Simulation summary

* LiSc2BiO6 (R3): SevenNet-l3i5 (machine-learned potential) C44 49.47 GPa, Poisson's ratio from the Hill-averaged bulk and shear moduli 0.285
* tetragonal hafnium(IV) oxide: SevenNet-l3i5 (machine-learned potential) C44 8.07 GPa, Poisson's ratio from the Hill-averaged bulk and shear moduli 0.371; vs experiment: HfO2 (phase not stated): Poisson's ratio = 0.25 (bulk value)